Within r²SCAN ΔSCF on r²SCAN+rVV10 geometries, a surface Ti atom (bonded to 8 Si, and to N of the adsorbate; 0.1 Å above the adsorbate-free surface's top heavy atom; one of 2 alike) beside intact adsorbed Sn(NMe2)4 on bare C54-TiSi2(001) (coverage 0.64 per nm²) (remark: its lab check passed, but had no case like this; the thin slab distorts; the surface is metastable, as it has a lower form; partly dissociated, with a bond stretched by over 18%; at best metastable, as a reacted form is lower) is found to have a core-level Ti 2p3/2 binding-energy shift (relative to the substrate's own line) of 0.92 eV, an initial-state part of the Ti 2p3/2 shift (relative to the substrate's own line) of 1.24 eV and a final-state (screening) part of the Ti 2p3/2 shift (relative to the substrate's own line) of -0.32 eV.
Within HSE06 ΔSCF on r²SCAN+rVV10 geometries, a surface Ti atom (bonded to 5 O, and to O of the adsorbate; 2.7 Å below the adsorbate-free surface's top heavy atom; one of 2 alike) beside intact adsorbed RuO4 on chlorinated rutile TiO2(110), with 2.6 terminal Cl and 2.6 bridging Cl per nm² (at a coverage of 0.87/nm²) (remark: its lab check passed, but had no case like this; the substrate's Ti line converged slowly; less sure, as electrons probably drifted into a level that the hole pulls down; less sure for a transition metal in a compound) is found to have a core-level Ti 2p3/2 binding-energy shift (relative to the substrate's own line) of -0.23 eV.
A surface Ti atom (bonded to H and 5 N; 0.1 Å above the adsorbate-free surface's top heavy atom) beside the adsorbed product of the step MeOH → OMe* + H* (MeOH dissociates at a bond to H) on clean (100)-oriented TiN surface (at a coverage of 0.86/nm²) was studied in PBEsol ΔSCF on r²SCAN+rVV10 geometries (remark: its lab check passed, but had no case like this; the program warned about the relaxation's electronic state; the product may have lower forms), where its core-level Ti 2p3/2 binding-energy shift (relative to the substrate's own line) equals 0.15 eV.